First-principles data

[DFT-r2SCAN] LaPdPb(101̄0) surface (space group P6̄2m, No. 189), thickness t = 20.1 Å: mean nearest-neighbor separation = 2.979 Å, height difference between the highest and lowest nuclei in the film = 18.71 Å, minimum nearest-neighbour distance = 2.878 Å